Calculations on tetragonal ordered Sn$_{1.5}$Ge$_{0.5}$C [I-4m2] with PET-MAD-S 1.6 (machine-learned potential) yield a lowest zone-center optical phonon frequency (negative if imaginary) of 70.78 1/cm.